{"formula": "La2Cu3Zn6", "sg": "No. 189", "xc": "r²SCAN", "ΔHf [eV/atom]": -0.2}
{"formula": "Rb2CuCl4", "sg": "No. 123", "xc": "r²SCAN+rVV10", "ΔHf [eV/atom]": -1.7}
{"formula": "NaSmSiO4", "sg": "No. 62", "xc": "r²SCAN", "ΔHf [eV/atom]": -3.2}
{"formula": "Sr2RhIrGe2", "sg": "Ibam", "xc": "r²SCAN+rVV10", "ΔHf [eV/atom]": -0.7}
{"formula": "MoB3", "sg": "No. 166", "xc": "r²SCAN", "ΔHf [eV/atom]": -0.3}
{"formula": "Na2Zn(OH)4", "sg": "P21/c", "xc": "r²SCAN", "ΔHf [eV/atom]": -1.4}
{"formula": "C16H8Fe3N2O9S2", "sg": "P-1", "xc": "r²SCAN+rVV10", "ΔHf [eV/atom]": -0.4}
{"formula": "K2Zn2Mo3O12", "sg": "P21/c", "xc": "r²SCAN", "ΔHf [eV/atom]": -2.1}
{"formula": "Y2CuGe2O8", "sg": "No. 8", "xc": "r²SCAN+U", "ΔHf [eV/atom]": -2.6}
{"formula": "Y4NiCu3", "sg": "No. 25", "xc": "r²SCAN", "ΔHf [eV/atom]": -0.3}
{"formula": "BaNbTeO6", "sg": "No. 163", "xc": "r²SCAN", "ΔHf [eV/atom]": -2.3}
{"formula": "CaLaBi", "sg": "No. 139", "xc": "r²SCAN+rVV10", "ΔHf [eV/atom]": -0.9}